Calculated properties

Q: What does LAK ΔSCF on r2SCAN geometries give for an O atom (bonded to 1 Al at 1.71 Å and 2 Zr at 1.99 to 2.74 Å; bonded to the added Al; 2.1 Å into the monoclinic ZrO2(010) from the electrode's outer plane) at Al on Ti's site (1.0 Å outside the electrode's outer plane) in a stack of TiN(001)/m-ZrO₂(010)/TiN(001) stack with 5.5 extra O atoms per nm² (remark: atoms' shifts narrowly missed their lab check; one small model of the interface; atoms move off their sites; the oxide's binding energies are probably too high)?
A: The core-level O 1s binding energy (from the Fermi level, calibrated to one measured line) is 530.41 eV.

Q: What does HSE06 (partly with r2SCAN force constants) + T-matrix and Boltzmann transport give for a C atom occupying a Se lattice site in zinc-blende ZnSe (charge -2, no free-carrier scattering, 1e20 defects/cm³) (remark: the same calculation in r2SCAN missed its lab check on dopants that give free carriers; the defect's scattering is probably a little low)?
A: The mean phonon-defect scattering rate (0.5 THz) is 0.049 ns⁻¹, the mean phonon-defect scattering rate (1 THz) is 0.79 ns⁻¹, the mean phonon-defect scattering rate (1.5 THz) is 5.5 ns⁻¹, the mean phonon-defect scattering rate (2 THz) is 53 ns⁻¹ and the mean phonon-defect scattering rate (3 THz) is 120 ns⁻¹.

Q: What does TASK on r2SCAN geometries give for InGaZnO4 (R3m) with Mn on 11.1% of the In sites (1.4×10²¹ cm⁻³) (crystal with Ga and Zn in separate layers, periodic array of neutral dopants, at the undoped r2SCAN lattice, no spin-orbit coupling) (remark: not checked against measurements)?
A: The magnetic moment per dopant is 4 μB, the magnetic moment on Mn is 3.96 μB and the magnetic moment on Mn's neighbors is -0.16 μB.

Task: estimate the RPBE//r2SCAN+rVV10 result for the removal of one surface atom as RuF4(g) on ruthenium (10-10) surface, bare before adsorption, with 6.5 × 10¹⁴ F atoms/cm² adsorbed (0.92 nm² cell) (remark: not checked against measurements; an upper bound; its electronic state is in doubt; r2SCAN+rVV10's magnetism here may be an artefact).
Answer: removal energy (at the easiest site found, with any ligands taken from the surface) 5.07 eV

Task: estimate the RPBE on r2SCAN geometries result for substitutional B on the Zr site in amorphous Zr₄₁Si₁₁N₄₈ (mean over sites) (remark: not checked against measurements; a learned potential made the glass).
Answer: substitution energy (against bulk B and bulk Zr) 2.16 eV

Q: What does r2SCAN+rVV10 give for initially pristine α-MoO₃(010) with HCl adsorbed at 3.1 nm⁻² (1.29 nm² cell) (remark: a rebuilt layer, which a real surface needn't reach; the slab may be too thin)?
A: The mean Bader charge before the modification (lifted surface Mo bonded to 3 Cl of the added atoms) is 2.80 e, the mean Bader charge after the modification (lifted surface Mo bonded to 3 Cl of the added atoms) is 2.50 e, the mean length of the intact back bonds to O before the modification (lifted surface Mo bonded to 3 Cl of the added atoms) is 1.750 Å and the mean length of the intact back bonds to O after the modification (lifted surface Mo bonded to 3 Cl of the added atoms) is 2.184 Å.

Q: What does r2SCAN give for the O self-interstitial in ferroelectric orthorhombic HfO₂ (charge 0, at a 3-fold site of O, C1 symmetry, local vibrational mode: the only one, mainly a stretch of O-O) (remark: its lab check passed, but had no case like this)?
A: The isotope shift of the harmonic wavenumber (¹⁸O in place of ¹⁶O at the defect's O) is -28.4 cm-1 and the isotope shift of the harmonic wavenumber (¹⁸O in place of ¹⁶O at an O 1.45 Å from the defect's O) is -23.1 cm-1.

Q: What does r2SCAN give for an In atom (with a share of the trapped electrons; neighbours O at 2.21, 2.23, 2.29 and 2.42 Å; nearest metal In at 3.22 Å; 1.77 Å from the defect) at an O vacancy (charge 0; the missing O was bonded to 4 In; nearest metals In at 1.8 Å, In at 2.1 Å, In at 2.4 Å, In at 2.6 Å and In at 3.8 Å) in In-Ga-Zn oxide (amorphous, 3:1:1 metal atomic ratio) (remark: not checked against measurements; a learned potential made the glass; with the core hole its sign may differ)?
A: The initial-state In 1s binding-energy shift (relative to its element's mean in the defect-free film) is 0.63 eV and the initial-state In 1s binding-energy shift (relative to the same atom without the defect) is 0.18 eV.

Q: What does HSE06 on r2SCAN+rVV10 geometries give for HfO₂, tetragonal, S.G. P42/nmc, cation sites 3.12% Ca and 3.12% Mo (stress-free, one quasi-random Hf30CaMoO64 cell) (remark: not checked against measurements)?
A: The highest filled level relative to the polar Pca21 phase's (aligned at the anions) is -0.18 eV and the lowest empty level relative to the polar Pca21 phase's (aligned at the anions) is 0.51 eV.

Task: estimate the r2SCAN+rVV10 result for the band of the Si-O stretch of OH bonded to Si (mixed with the bend of OH bonded to Si; motion of the slab's own bonds; the higher in wavenumber of 2 such; one mode per cell) at the reacting site after the step O-H* + SiH3(NiPr2) → O-SiH3* + HNiPr2 on a-SiO₂ with 4.1 surface OH sites per nm² (1.5 nm² cell) (remark: not checked against measurements; one small patch, and a learned potential made the glass; the product may have lower forms).
Answer: infrared intensity (per cell, field normal to the surface) 2.9 km/mol

Q: What does transition-state theory on r2SCAN+rVV10 give for the etch step (*Si)3Si(OH) + HCl(g) → (*Si)3SiCl + H2O(g) (HCl replacing OH) on Si(111), with one OH on each top Si atom (1.15 nm² cell) (remark: this method missed its lab check on barriers; a higher saddle may lie on the way; the saddle covers only a later part of the step)?
A: The log10 of the rate constant of crossing the barrier in s⁻¹ (from the adsorbed state, 25 °C) is 1.1, the log10 of the rate constant of crossing the barrier in s⁻¹ (from the adsorbed state, 250 °C) is 6.1 and the log10 of the rate constant of crossing the barrier in s⁻¹ (from the adsorbed state, 600 °C) is 8.8.

Q: What does HSE06 give for an As vacancy decorated with 2 H near the interface of Al₂O₃ on an As-terminated GaAs(001) substrate (0.7 Å into the GaAs from interface 1, the upper As-terminated (001) face of GaAs against Al2O3) (remark: one site in one model)?
A: The net spin moment (charge state +1) is 0.00 μB.

Q: What does PBEsol on r2SCAN geometries give for Ge on Ru's site in amorphous Ru46W28N26 (mean over sites) (remark: not checked against measurements; a learned potential made the glass; only 2 sites gave a value; sites were chosen for an easy hop of the host's atom)?
A: The binding energy to a neighbouring Ru vacancy (positive if they attract) is 0.34 eV.

Task: estimate the LAK on r2SCAN geometries result for an O atom (bonded to 4 Zn; 3.16 Å from the defect) at an O vacancy holding one H (charge -1; as H on metal; the missing O was bonded to 1 Ga and 2 Zn; nearest metals Ga at 1.8 Å, Zn at 1.9 Å, Zn at 2.5 Å, Ga at 2.9 Å and Zn at 3.4 Å) in amorphous In-Ga-Zn oxide (In:Ga:Zn = 1:3:6) (remark: such values missed their lab check; a learned potential made the glass; it may ionize in a larger cell; metals trap two of the electrons, and in HSE06 such forms are almost never as stable as charge +1; the sign means little, as η is near 1).
Answer: quadrupole coupling C_Q of ¹⁷O -1.52 MHz

Q: What does TASK on r2SCAN geometries give for InP (F-43m) at 6.25% Hg occupancy of the In site (1.2×10²¹ Hg atoms per cm³) (periodic array of neutral dopants, at the undoped r2SCAN+rVV10 lattice, no spin-orbit coupling) (remark: the same calculation in HSE06 missed its lab check)?
A: The calculated change in the band gap (undoped host with as many holes in jellium) is 0.029 eV, the rise of the absorption edge (undoped host with as many holes in jellium) is 0.529 eV, the optical effective mass (undoped host with as many holes in jellium) is 0.526 m_e and the unscreened plasma energy (undoped host with as many holes in jellium) is 1.79 eV.

Q: What does LAK on r2SCAN geometries give for an O atom (bonded to 3 In and 1 Zn at 2.02 to 2.39 Å) in amorphous In-Ga-Zn oxide (In:Ga:Zn = 4:1:1) (defect-free, quenched sample 6) (remark: such values missed their lab check; a learned potential made the glass)?
A: The quadrupole coupling C_Q of ¹⁷O is -3.11 MHz.

Task: estimate the PBEsol result for Cl diffusion along the coincidence interface of Mo(110) with bcc Ta(110) (matched at 9:8 surface cells, rotated by 19.5°, Ta strained by 1.1% and 1.1%) (remark: the same calculation in r2SCAN missed its lab check; an idealized interface; metastable, as the host can rebuild around the defect; an atom of the conductor has entered the other material).
Answer: migration barrier of the pair of substitutional Cl and a vacancy on Mo sites (along [-111]) 4.98 eV and migration barrier of the pair of substitutional Cl and a vacancy on Mo sites (along [1-12]) 4.98 eV

Q: What does DD-r2SCAN + one-dimensional multiphonon theory with HSE06 coupling give for a Ge–vacancy defect pair (Ge_Al–V_O) in sapphire (Al₂O₃) (net spin 1 μB at charge 0 and 0 μB at charge -1) (remark: depends on where the coupling is taken; such values missed their lab check badly, and real capture can be far faster)?
A: The direct multiphonon capture cross-section at 300 K (electron capture at charge 0) is 2.1e-18 cm².

Q: What does PBEsol on HSE06 geometries give for a Li atom occupying a Zr lattice site in monoclinic ZrO₂ (charge -2, spin 1/2, about C1 symmetry, nucleus: Zr with 7 O at 2.03 to 2.25 Å, 2.17 Å from the atom with the most spin) (remark: this charge is never the stable one; the isotropic part is numerically unsure by about 3 MHz; the isotropic part lacks core polarization)?
A: The isotropic ⁹¹Zr hyperfine coupling a is 9.53 MHz.

Q: What does harmonic transition-state theory on optB88-vdW//rev-vdW-DF2 give for the reaction H2* → 2 H* on Si-terminated IrSi(011) (axes b < a < c) precovered with 15.3 Si per nm² (1.57 nm² cell) (remark: the same calculation in rev-vdW-DF2 missed its lab check on clean surfaces' barriers; the surface itself rearranges; the layer is metastable)?
A: The log10 of the backward rate constant in s⁻¹ (300 °C, per site at unit coverages) is -6.7.

Task: estimate the CCSD(T)//ωB97X-D3(BJ) result for the gas-phase electron-impact dissociative ionization SnF₄(PH₃) + e⁻ → PH₃⁺ + SnF₄ + 2e⁻ (remark: not checked against measurements).
Answer: thermochemical threshold energy at 0 K 10.32 eV

Q: What does ωB97M-V/SMD//B3LYP-D4 give for aqueous-phase Si–N bond cleavage by H2O in the silicon nitride model cluster SiF₃-N(SiH₃)₂ (6 further explicit waters, in pure water, associative path) (remark: this method missed its lab check)?
A: The Gibbs energy of the fourth transition state relative to the separated reactants (Si-N breaks, 25 °C) is 10.9 kJ/mol and the Gibbs energy of the product complex relative to the separated reactants (25 °C) is -22.2 kJ/mol.

Q: What does HSE06 give for a F–Zr defect pair (F_O–Zr_Y) in bixbyite Y₂O₃ (charge +1, spin 1/2, on the Y site with 6 O at a mean 2.28 Å, about C1 symmetry, nucleus: O with 4 Y at 2.24 to 2.31 Å, 4.19 Å from the atom with the most spin)?
A: The isotropic ¹⁷O hyperfine coupling a is -8.83 MHz, the axial ¹⁷O hyperfine coupling b (A∥ = a + 2b) is -2.81 MHz, the quadrupole coupling eQVzz/h of ¹⁷O is -0.79 MHz, the field-gradient asymmetry η is 0.70, the net spin on the atom (in its Voronoi cell) is 0.045 electrons and the net s spin on the atom (in its PAW sphere) is 0.001 electrons.

Q: What does HSE06 give for a Be–vacancy defect pair (Be_Ga–V_Ga) in wurtzite GaN (charge -2, spin 1, about C1 symmetry, nucleus: Ga with 4 N at 1.92 to 1.96 Å, 5.23 Å from the atom with the most spin)?
A: The quadrupole coupling eQVzz/h of ⁶⁹Ga is 12.7 MHz, the field-gradient asymmetry η is 0.22, the net spin on the atom (in its Voronoi cell) is -0.005 electrons, the net s spin on the atom (in its PAW sphere) is -0.006 electrons, the net p spin on the atom (in its PAW sphere) is -0.011 electrons and the net d spin on the atom (in its PAW sphere) is 0.009 electrons.

Task: estimate the r2SCAN result for an O atom (neighbours Ga at 1.88 Å (which has 4 O), Ga at 1.88 Å (5 O), In at 2.20 Å (5 O); 2.26 Å from the defect) at an O vacancy (charge +2; the missing O was bonded to 2 In and 2 Ga; nearest metals In at 2.0 Å, Ga at 2.3 Å, Ga at 2.4 Å, In at 2.5 Å and In at 3.5 Å) in amorphous In-Ga oxide (In:Ga = 1:2) (remark: not checked against measurements; a learned potential made the glass; without the cell's charged background, about 0.2 eV higher per unit of positive charge; with the core hole its sign may differ).
Answer: initial-state O 1s binding-energy shift (relative to its element's mean in the defect-free film) 0.24 eV and initial-state O 1s binding-energy shift (relative to the same atom without the defect) 0.46 eV

Q: What does DD-PBE0 give for substitutional Cl on the O site in amorphous In-Zn-O (In:Zn = 1:3) (at an O site originally bonded to Zn at 1.98 Å, Zn at 2.03 Å, Zn at 2.04 Å, In at 2.06 Å) (remark: a learned potential made the glass; not checked against measurements; one site in one model)?
A: The Fermi level, counted upwards from the conduction band minimum, at which the ion takes two electrons and parts into a neutral O vacancy and a distant ion (charge +1) is 0.22 eV.

Task: estimate the r2SCAN-D4//ωB97X-D3(BJ) result for gaseous Co(Me-amd)2 (Me-amd: N,N'-dimethylacetamidinate).
Answer: energy of the doublet relative to the quartet 2.8 kJ/mol

Task: estimate the RPBE result for a germanium dangling bond back-bonded to three germanium atoms near the interface of GeO₂ with Ge(001) (0.9 Å into the Ge from interface 1, total charge 0, reaction: Ge-H + HCl → Ge-Cl + H2) (remark: one path at one site in one model; not checked against measurements).
Answer: forward barrier 1.57 eV, reverse barrier 1.00 eV and reaction energy (final less initial state) 0.57 eV

Task: estimate the LAK on r2SCAN geometries result for a Zn atom (bonded to 4 O; 2.98 Å from the defect) at an O vacancy (charge 0; the missing O was bonded to 1 In, 1 Ga and 1 Zn; nearest metals Ga at 1.7 Å, Zn at 1.9 Å, In at 2.4 Å, Zn at 3.0 Å and Zn at 3.5 Å) in amorphous In-Ga-Zn oxide (In:Ga:Zn = 4:2:3) (remark: such values missed their lab check; a learned potential made the glass).
Answer: quadrupole coupling C_Q of ⁶⁷Zn 52.7 MHz

Q: What does transition-state theory on RPBE//r2SCAN+rVV10 give for the etch step *In + *PH2 + HBr(g) → *In-Br + PH3(g) (HBr turning PH2 into PH3; once the site has reacted with 2 HBr) on adsorbate-free InP(110) (1.47 nm² cell) (remark: not checked against measurements; a lower path may exist; the reference surface relaxed to a lower form)?
A: The log10 of the rate of crossing the barrier in s⁻¹ (from the gas at 1 Torr, per free site, 250 °C) is -0.6 and the log10 of the rate of crossing the barrier in s⁻¹ (from the gas at 1 Torr, per free site, 600 °C) is 1.0.

Q: What does HSE06 on r2SCAN+rVV10 geometries give for gallium and lutetium co-doped AlN, rocksalt phase, at 4.17% and 4.17% of the cation sites, respectively (stress-free, one quasi-random Al44Ga2Lu2N48 cell) (remark: the same calculation in r2SCAN+rVV10 missed its lab check)?
A: The energy relative to the wurtzite phase is 335.2 meV per formula unit.

Task: estimate the rev-vdW-DF2 result for AlCpCl adsorbed on Al/Cu-terminated θ-CuAl2(101) (remark: this method missed its lab check).
Answer: formation energy (against Al(s), CH4(g), HCl(g) and H2(g)) 3.58 eV